Crystal & Symmetry & Case & Functional & Remark & E$_f$ [eV] \\
\hline
BiSr$_2$F$_2$ & I4/mmm & neutral bismuth vacancy (V$_{\mathrm{Bi}}$), 25-atom supercell, referenced to the pure elements & MACE-MPA-0 (machine-learned potential) & - & 0.73 \\
PdSr$_2$Ba$_2$ & P4/mmm & neutral strontium vacancy (V$_{\mathrm{Sr}}$) (10-fold site), 30-atom supercell, referenced to the pure elements & r²SCAN & - & 1.61 \\
Ca$_4$Sr$_3$Ba$_2$ & C2/m & neutral calcium vacancy (V$_{\mathrm{Ca}}$) (next to 2 Ba, 4 Ca and 6 Sr), 36-atom supercell, referenced to the pure elements & HSE06 & doubtful: it includes the strain energy of another functional's geometry & 0.93 \\
theta-CuAl$_2$ & - & neutral aluminum vacancy (V$_{\mathrm{Al}}$), aluminum-rich, 24 atoms/cell & PBEsol & - & 1.45 \\
Zn$_7$MgS$_7$Se & P3m1 & neutral zinc vacancy (V$_{\mathrm{Zn}}$) (site 2 of 7), 48-atom supercell, referenced to the pure elements & MACE-MPA-0 (machine-learned potential) & - & 3.67 \\
Pt$_3$CaB & P-31m & neutral argon at an interstitial site (Ar$_{\mathrm{i}}$), 30-atom supercell, referenced to the pure elements & r2SCAN+SOC & doubtful: it includes the strain energy of another functional's geometry & 7.00 \\
brownmillerite GaMnSr$_2$O$_5$ & - & neutral interstitial gallium (Ga$_{\mathrm{i}}$), 36-atom supercell, referenced to the pure elements & r²SCAN & - & 2.28 \\
Pd12GaSb3 & P4/mmm & neutral Pd-on-Sb antisite (site 2 of 2), 32-atom cell, from the pure elements & PBEsol & - & 1.21 \\
Co$_2$FeS$_4$ & I4$_1$/amd & neutral antisite iron on the cobalt sublattice (Fe$_{\mathrm{Co}}$), 28-atom supercell, referenced to the pure elements & r²SCAN & - & 0.57 \\
Ga$_2$BaB$_2$O$_7$ & Cmcm & neutral gallium vacancy (V$_{\mathrm{Ga}}$), 24-atom supercell, referenced to the pure elements & HSE06 & doubtful: it includes the strain energy of another functional's geometry & 10.54 \\
NbZr$_3$Si$_4$C$_8$ & Pm & neutral antisite zirconium on the silicon sublattice (Zr$_{\mathrm{Si}}$) (site 4 of 4), 32-atom supercell, referenced to the pure elements & rev-vdW-DF2 & doubtful: it includes the strain energy of another functional's geometry & 0.12 \\
InNaK$_2$P$_2$ & C2/c & neutral interstitial phosphorus (P$_{\mathrm{i}}$), 24-atom supercell, referenced to the pure elements & PBEsol & - & 1.01 \\
IrCuGeS$_4$ & Imma & neutral copper vacancy (V$_{\mathrm{Cu}}$), 28-atom supercell, referenced to the pure elements & r²SCAN & - & 1.21 \\
InCu$_6$Ag & P-6m2 & neutral hydrogen at an interstitial site (H$_{\mathrm{i}}$), 24-atom supercell, referenced to the pure elements & PBEsol & - & 0.18 \\
SnNiPtSc & F-43m & neutral antisite nickel on the tin sublattice (Ni$_{\mathrm{Sn}}$), 32-atom supercell, referenced to the pure elements & r2SCAN+rVV10 & doubtful: it includes the strain energy of another functional's geometry & 1.36 \\
Ti6Sn2O & Fm-3m & neutral O vacancy, 36-atom cell, from the pure elements & PBEsol & - & 5.33 \\
In$_3$RhCa$_2$ & P6$_3$/mmc & neutral rhodium vacancy (V$_{\mathrm{Rh}}$), 36-atom supercell, referenced to the pure elements & LDA & doubtful: it includes the strain energy of another functional's geometry & 1.70 \\
Cs2ZnF5 & P4/mmm & neutral H interstitial, 32-atom cell, from the pure elements & r²SCAN & - & -3.13 \\
Cs$_4$Ag$_2$PBi & Amm2 & neutral interstitial cesium (Cs$_{\mathrm{i}}$), 32-atom supercell, referenced to the pure elements & PBEsol & doubtful & 1.66 \\
Pd$_9$ZrY$_2$ & P4/mmm & neutral palladium vacancy (V$_{\mathrm{Pd}}$) (site 2 of 4), 24-atom supercell, referenced to the pure elements & PET-OMAD-S (machine-learned potential) & - & 1.59 \\
PbMgSSe & P2/m & neutral sulfur vacancy (V$_{\mathrm{S}}$), 32-atom supercell, referenced to the pure elements & vdW-DF-C09 & doubtful: it includes the strain energy of another functional's geometry & 3.05 \\
Cl5Cs2OTa & No. 107 & neutral missing Cl atom (site 2 of 2), vs. pure elements, 36 atoms/cell & PBEsol & - & 2.78 \\
PdLi$_2$Sb & F-43m & neutral lithium vacancy (V$_{\mathrm{Li}}$) (next to 4 Li and 4 Pd), 32-atom supercell, referenced to the pure elements & r²SCAN & - & 1.44 \\
TiBaLi$_2$O$_4$ & I-42m & neutral antisite titanium on the lithium sublattice (Ti$_{\mathrm{Li}}$), 32-atom supercell, referenced to the pure elements & MACE-MPA-0 (machine-learned potential) & - & 1.83 \\